Relaxed structures from a DFT study of Cu substituting for Al at the Σ7 (321)[-111] symmetric tilt grain boundary in CsCl-type RuAl

They can include metastable forms and reference structures, such as a clean host or a free molecule. Learned potentials proposed many of the starting structures, and made any amorphous part.

A slab (Al89CuRu90, net moment 10.5 μB), relaxed in r2SCAN with the first 24 atoms held:
180
Lattice="8.6113 -6.4441 0 6.889 6.4441 0 0 0 36.19" pbc="T T F"
Al 6.046 -1.102 15.931
Al 11.212 -1.102 15.931
Al 7.768 5.342 15.931
Ru 3.434 -1.059 16.024
Ru 8.601 -1.059 16.024
Ru 13.768 -1.059 16.024
Ru 1.659 0.991 17.229
Ru 6.826 0.991 17.229
Ru 11.992 0.991 17.229
Al 7.652 -5.491 17.29
Al 4.207 0.953 17.29
Al 9.374 0.953 17.29
Ru 6.867 -3.093 17.421
Ru 12.033 -3.093 17.421
Ru 8.589 3.351 17.421
Al 4.282 -3.061 17.555
Al 9.449 -3.061 17.555
Al 6.005 3.383 17.555
Ru 3.332 -0.911 18.633
Ru 8.499 -0.911 18.633
Ru 13.665 -0.911 18.633
Al 5.945 -0.894 18.704
Al 11.111 -0.894 18.704
Al 7.667 5.55 18.704
Al 7.639 -5.663 6.508
Al 4.148 0.841 6.533
Al 9.341 0.779 6.504
Ru 11.951 0.718 6.598
Ru 1.599 0.763 6.607
Ru 6.768 0.778 6.606
Ru 5.25 -1.398 7.223
Ru 6.962 4.996 7.23
Al 13.003 -1.572 7.292
Al 2.681 -1.523 7.274
Al 7.842 -1.518 7.291
Ru 10.414 -1.445 7.266
Ru 8.808 -3.804 7.892
Cu 11.416 -3.74 7.867
Ru 5.381 2.62 7.898
Ru 10.506 2.626 7.87
Al 6.176 -3.728 7.971
Al 7.927 2.708 8.001
Ru 8.628 0.369 8.841
Ru 13.784 0.36 8.832
Al 0.858 0.314 8.915
Al 6.042 0.319 8.932
Al 11.205 0.339 8.93
Ru 3.441 0.37 8.855
Ru 6.949 -1.957 9.629
Ru 12.099 -1.96 9.63
Al 4.362 -1.95 9.609
Al 9.511 -1.927 9.633
Al 6.08 4.507 9.627
Ru 8.683 4.497 9.63
Al 7.858 -4.233 10.345
Ru 10.451 -4.213 10.307
Al 4.421 2.217 10.348
Al 9.582 2.216 10.346
Ru 6.986 2.218 10.375
Ru 12.152 2.217 10.373
Al 2.614 -0.103 11.231
Ru 5.193 -0.108 11.219
Al 7.785 -0.11 11.224
Ru 10.369 -0.101 11.227
Al 12.954 -0.106 11.22
Ru 6.922 6.345 11.22
Ru 3.47 -2.402 12.017
Ru 8.638 -2.407 12.021
Ru 5.19 4.048 12.015
Al 7.763 4.045 12.05
Al 6.042 -2.402 12.052
Al 11.206 -2.404 12.053
Al 9.565 -4.679 12.71
Ru 3.518 1.765 12.748
Al 6.109 1.76 12.732
Ru 8.686 1.762 12.748
Al 11.28 1.766 12.734
Ru 6.968 -4.68 12.752
Ru 1.736 -0.556 13.603
Al 4.332 -0.572 13.592
Ru 6.904 -0.561 13.6
Al 9.497 -0.574 13.594
Ru 12.071 -0.558 13.603
Al 14.666 -0.572 13.592
Al 7.701 -2.863 14.448
Al 4.258 3.581 14.443
Al 9.423 3.581 14.443
Ru 5.109 -2.898 14.517
Ru 10.275 -2.901 14.511
Ru 6.832 3.547 14.511
Al 2.78 1.297 15.031
Al 7.942 1.296 15.03
Al 13.113 1.297 15.032
Ru 8.776 -5.149 15.138
Ru 5.324 1.294 15.14
Ru 10.493 1.294 15.143
Ru 8.64 -4.948 19.433
Ru 5.195 1.495 19.433
Ru 10.362 1.495 19.434
Al 2.627 1.492 19.509
Al 7.794 1.492 19.509
Al 12.961 1.492 19.509
Ru 5.068 -2.689 20.148
Ru 10.235 -2.69 20.148
Ru 6.791 3.755 20.148
Al 7.638 -2.707 20.17
Al 4.193 3.737 20.17
Al 9.36 3.737 20.17
Ru 1.688 -0.379 21.029
Al 4.283 -0.359 21.029
Ru 6.855 -0.379 21.029
Al 9.449 -0.359 21.029
Ru 12.022 -0.379 21.029
Al 14.616 -0.359 21.028
Ru 6.865 -4.51 21.832
Al 9.451 -4.52 21.842
Ru 3.421 1.934 21.832
Al 6.007 1.924 21.842
Ru 8.588 1.934 21.832
Al 11.174 1.924 21.842
Ru 3.393 -2.215 22.573
Al 5.965 -2.223 22.574
Ru 8.56 -2.215 22.573
Al 11.132 -2.223 22.574
Ru 5.115 4.229 22.573
Al 7.687 4.221 22.574
Ru 8.581 -6.359 23.431
Al 2.557 0.083 23.42
Ru 5.136 0.085 23.431
Al 7.724 0.083 23.42
Ru 10.303 0.085 23.431
Al 12.89 0.083 23.42
Al 7.729 -4.051 24.211
Ru 10.307 -4.064 24.221
Al 4.285 2.393 24.211
Ru 6.863 2.38 24.221
Al 9.451 2.393 24.211
Ru 12.03 2.38 24.221
Al 4.249 -1.766 24.972
Ru 6.831 -1.765 24.972
Al 9.416 -1.766 24.972
Ru 11.997 -1.765 24.972
Al 5.971 4.678 24.972
Ru 8.553 4.679 24.972
Al 0.865 0.547 25.844
Ru 3.437 0.548 25.814
Al 6.032 0.547 25.844
Ru 8.603 0.548 25.814
Al 11.198 0.547 25.844
Ru 13.77 0.548 25.814
Al 6.013 -3.605 26.61
Ru 8.601 -3.61 26.594
Al 11.18 -3.605 26.61
Ru 5.156 2.834 26.594
Al 7.735 2.839 26.61
Ru 10.323 2.834 26.594
Al 2.517 -1.329 27.286
Al 7.684 -1.329 27.286
Al 12.851 -1.329 27.286
Ru 5.104 -1.296 27.356
Ru 10.271 -1.296 27.356
Ru 6.826 5.148 27.356
Al 7.805 -5.405 28.2
Al 4.36 1.039 28.2
Al 9.527 1.039 28.2
Ru 1.802 0.967 28.323
Ru 6.968 0.967 28.323
Ru 12.135 0.967 28.323
Al 4.337 -3.182 28.936
Al 9.503 -3.182 28.936
Al 6.059 3.262 28.936
Ru 6.903 -3.088 28.988
Ru 12.07 -3.088 28.988
Ru 8.625 3.356 28.988
Ru 3.261 -0.9 29.62
Ru 8.428 -0.9 29.62
Ru 13.595 -0.9 29.62
Al 5.822 -0.876 29.695
Al 10.989 -0.876 29.695
Al 7.544 5.568 29.695
